{"formula": "C40 vanadium disilicide", "case": "-3% isotropic strain within the (10-10) plane", "xc": "DFT (r2SCAN)", "electronic DOS in a window of about ±0.2 eV centered on the Fermi energy [states/eV per atom]": 0.495, "E_strain [meV atom⁻¹]": 37.45, "average in-plane normal stress (+ tensile, − compressive) [GPa]": -16.96}
{"formula": "FeCoPt2B4", "sg": "Pm, No. 6", "case": "keeping the FeCoNi2B4 lattice", "xc": "DFT-PBE", "electronic DOS in a window of about ±0.2 eV centered on the Fermi energy [states/eV per atom]": 0.305}
{"formula": "Zn2PH", "sg": "P-6m2", "case": "at 4 GPa", "xc": "DFT-PBEsol", "electronic DOS in a window of about ±0.2 eV centered on the Fermi energy [states/eV per atom]": 0.075}
{"formula": "Pb2TiNbO6", "sg": "Pmm2, No. 25", "xc": "rev-vdW-DF2", "electronic DOS in a window of about ±0.2 eV centered on the Fermi energy [states/eV per atom]": 0.255}
{"formula": "CoCuAl5", "sg": "Cm, No. 8", "case": "under uniaxial strain of +2.4% in the [010] direction", "xc": "DFT (LDA)", "electronic DOS in a window of about ±0.2 eV centered on the Fermi energy [states/eV per atom]": 0.369, "E_strain [meV atom⁻¹]": 4.882, "uniaxial stress (tension positive) [GPa]": 4.507}
{"formula": "CrTiCN", "sg": "R3m", "xc": "DFT-PBE", "electronic DOS in a window of about ±0.2 eV centered on the Fermi energy [states/eV per atom]": 0.637, "average Fermi velocity [10⁵ m/s]": 2.771, "spin polarisation near the Fermi level [%]": 43.37, "highest spin moment of any atom [μB]": 2.028, "free-carrier plasma energy averaged over all directions [eV]": 4.915, "ω_p (basal plane) [eV]": 4.721}
{"formula": "Au3CdSn", "sg": "P3m1, No. 156", "xc": "AM05", "electronic DOS in a window of about ±0.2 eV centered on the Fermi energy [states/eV per atom]": 0.288}
{"formula": "InTiO3", "sg": "Pm-3m, No. 221", "xc": "DFT-PBE", "electronic DOS in a window of about ±0.2 eV centered on the Fermi energy [states/eV per atom]": 0.275, "polycrystalline shear modulus in the Voigt-Reuss-Hill approximation [GPa]": 68.18, "VRH-averaged elastic modulus E [GPa]": 180.7, "elastic modulus C11 [GPa]": 274.4, "elastic modulus C12 [GPa]": 121.6, "elastic modulus C44 [GPa]": 63.19}
{"formula": "Sb2Se", "sg": "P4/nmm, No. 129", "xc": "r2SCAN+rVV10", "electronic DOS in a window of about ±0.2 eV centered on the Fermi energy [states/eV per atom]": 0.391}
{"formula": "HfZr2N3", "sg": "P-3m1", "xc": "PW91", "electronic DOS in a window of about ±0.2 eV centered on the Fermi energy [states/eV per atom]": 0.303}
{"formula": "ZnIn", "sg": "Pmma, No. 51", "xc": "vdW-DF-cx", "electronic DOS in a window of about ±0.2 eV centered on the Fermi energy [states/eV per atom]": 0.392, "average Fermi velocity [10⁵ m/s]": 11.74}
{"formula": "L10 NiCu", "sg": "P4/mmm", "case": "+1% uniaxial strain along [110]", "xc": "DFT-PBEsol", "remark": "doubtful", "electronic DOS in a window of about ±0.2 eV centered on the Fermi energy [states/eV per atom]": 1.153}
{"formula": "Pb2FeBiO6", "sg": "Fm-3m, No. 225", "xc": "TPSS", "remark": "not the ground state; doubtful", "electronic DOS in a window of about ±0.2 eV centered on the Fermi energy [states/eV per atom]": 0.164, "spin polarisation near the Fermi level [%]": -75.43}
{"formula": "FePtNi6", "sg": "P4/mmm, No. 123", "case": "sheared by +3.38% between the [100] and [001] axes", "xc": "DFT (r2SCAN)", "electronic DOS in a window of about ±0.2 eV centered on the Fermi energy [states/eV per atom]": 0.960, "spin polarisation near the Fermi level [%]": -66.90, "highest spin moment of any atom [μB]": 3.096}
{"formula": "Si2CGe", "sg": "P3m1, No. 156", "case": "under 8 GPa", "xc": "GFN1-xTB (tight binding)", "remark": "doubtful: it relaxed to a cell whose proportions differ from the given one's by over 8%", "electronic DOS in a window of about ±0.2 eV centered on the Fermi energy [states/eV per atom]": 0.103}
{"formula": "InGa4As2Sb3", "sg": "R3m, No. 160", "case": "+3% isotropic strain within the (0001) plane", "xc": "r2SCAN+rVV10", "remark": "doubtful", "electronic DOS in a window of about ±0.2 eV centered on the Fermi energy [states/eV per atom]": 0.027}
{"formula": "W2MoC3", "sg": "P-6m2, No. 187", "case": "under uniaxial strain of -1% in the [11-20] direction", "xc": "DFT-PBEsol", "electronic DOS in a window of about ±0.2 eV centered on the Fermi energy [states/eV per atom]": 0.167}
{"formula": "SnWSe4", "sg": "P2/m, No. 10", "xc": "DFT (r2SCAN)", "electronic DOS in a window of about ±0.2 eV centered on the Fermi energy [states/eV per atom]": 0.335}
{"formula": "Mg2PdZn", "sg": "P4/mmm, No. 123", "case": "under uniaxial strain of -0.5% in the [001] direction", "xc": "DFT-PBEsol", "electronic DOS in a window of about ±0.2 eV centered on the Fermi energy [states/eV per atom]": 0.295}
{"formula": "L21 VFe2Al", "case": "under uniaxial strain of -4.5% in the [001] direction", "xc": "DFT (LDA)", "remark": "doubtful", "electronic DOS in a window of about ±0.2 eV centered on the Fermi energy [states/eV per atom]": 0.141}
{"formula": "W3Ru", "sg": "P2/m, No. 10", "xc": "DFT-PBE", "electronic DOS in a window of about ±0.2 eV centered on the Fermi energy [states/eV per atom]": 0.876, "average Fermi velocity [10⁵ m/s]": 4.401}
{"formula": "FeGa2Te4", "sg": "P-42m", "xc": "DFT-PBE", "remark": "not the ground state", "electronic DOS in a window of about ±0.2 eV centered on the Fermi energy [states/eV per atom]": 0.350, "spin polarisation near the Fermi level [%]": -48.22, "highest spin moment of any atom [μB]": 2.994}
{"formula": "Heusler YAu2In", "xc": "AM05", "electronic DOS in a window of about ±0.2 eV centered on the Fermi energy [states/eV per atom]": 0.402, "average Fermi velocity [10⁵ m/s]": 8.479}
{"formula": "Mn6Co2CN", "sg": "P4/mmm, No. 123", "case": "keeping the Mn6Hg2CN lattice", "xc": "revPBE", "electronic DOS in a window of about ±0.2 eV centered on the Fermi energy [states/eV per atom]": 0.893, "spin polarisation near the Fermi level [%]": -11.55, "highest spin moment of any atom [μB]": 3.245}
{"formula": "LaAg2", "sg": "Imma, No. 74", "case": "+1% isotropic strain within the (010) plane", "xc": "PBEsol+D3(BJ)", "electronic DOS in a window of about ±0.2 eV centered on the Fermi energy [states/eV per atom]": 0.843}
{"formula": "monoclinic tungsten diphosphide", "case": "under uniaxial strain of -1.6% in the [010] direction", "xc": "SCAN", "electronic DOS in a window of about ±0.2 eV centered on the Fermi energy [states/eV per atom]": 0.218}
{"formula": "RuIr", "sg": "P4/mmm", "case": "+0.75% biaxial strain in the (001) plane", "xc": "PW91", "electronic DOS in a window of about ±0.2 eV centered on the Fermi energy [states/eV per atom]": 0.971, "average Fermi velocity [10⁵ m/s]": 6.604, "E_strain [meV atom⁻¹]": 2.760, "average in-plane normal stress (+ tensile, − compressive) [GPa]": 4.342}
{"formula": "monoclinic niobium ditelluride", "case": "-0.8% isotropic strain within the (001) plane", "xc": "optB88-vdW", "electronic DOS in a window of about ±0.2 eV centered on the Fermi energy [states/eV per atom]": 0.442, "E_strain [meV atom⁻¹]": 0.992, "average in-plane normal stress (+ tensile, − compressive) [GPa]": -0.760}
{"formula": "TiVGe2Si2", "sg": "C2, No. 5", "xc": "DFT (r2SCAN)", "electronic DOS in a window of about ±0.2 eV centered on the Fermi energy [states/eV per atom]": 0.340}
{"formula": "Hf2RuNi", "sg": "P4/mmm, No. 123", "case": "+1% isotropic strain within the (001) plane", "xc": "LDA+SOC", "electronic DOS in a window of about ±0.2 eV centered on the Fermi energy [states/eV per atom]": 0.716}
{"formula": "Ni3Fe", "sg": "C2/m, No. 12", "xc": "LAK", "electronic DOS in a window of about ±0.2 eV centered on the Fermi energy [states/eV per atom]": 0.824, "average Fermi velocity [10⁵ m/s]": 3.443, "spin polarisation near the Fermi level [%]": -69.36, "highest spin moment of any atom [μB]": 3.038, "lab value": "Ni3Fe (phase not stated): ordered moment 2.97 μB (for Fe, ordered alloy, order about 0.9 assumed, neutron diffraction)"}
{"formula": "PtAgRhAl", "sg": "Pmmm, No. 47", "xc": "DFT (LDA)", "electronic DOS in a window of about ±0.2 eV centered on the Fermi energy [states/eV per atom]": 0.759, "average Fermi velocity [10⁵ m/s]": 3.550}